Computed values

Si5Ge2CSn2 [Imm2] by DFT-PBE (remark: doubtful: it includes the strain energy of another functional's geometry) => formation energy 0.32 eV/atom
InGaSSe [R3m, No. 160], isolated sheet, 2 monolayers by HSE06@PBE => theoretical smallest direct gap 2.011 eV